DFT results

Q: What does r2SCAN+rVV10 give for the reaction N-SiH(NMe2)2* + NH3 + NH3 → N-SiH(NH2)(NMe2)* + HNMe2 + NH3 (co-reactant's ligand exchange; following N-H* + SiH(NMe2)3 → N-SiH(NMe2)2* + HNMe2; the grafted Si is bonded to one NH of the surface) on β-Si3N4(0001) with NH2 at 6.0 × 10¹⁴ cm⁻² and NH at 6.0 × 10¹⁴ cm⁻² (1.50 nm² cell)?
A: The length of the new silicon–nitrogen bond in the reaction product is 1.72 Å.

Q: What does r2SCAN+rVV10 give for the reaction SiH2Cl2(g) → SiH2Cl* + Cl* (dissociative adsorption; SiH2Cl goes to the N atom and Cl to the Al atom) at two bonded surface atoms (bare Al and bare N) on pristine (11-20) facet of AlN (1.07 nm² cell)?
A: The length of the new silicon–nitrogen bond in the reaction product is 1.70 Å and the length of the new chlorine–aluminum bond in the reaction product is 2.15 Å.